Simulation summary

When a C atom (bonded to 3 H and C; one of 6 alike) of intact adsorbed La(iPrCp)3 on α-cristobalite SiO2(101) slab with single (Q3) silanols at a coverage of 4.9 nm⁻² (coverage 0.61 per nm²) is calculated with r2SCAN on r2SCAN+rVV10 geometries, the Bader charge of C (ground state) is 0.01 e, the Bader charge of C (with the core hole, counting its charge) is -1.10 e, the adsorbate's gain of Bader electrons with the core hole (which overstates the charge transfer) is 0.05 and the range of the initial-state C 1s shifts over the like atoms (highest less lowest) is 0.40 eV.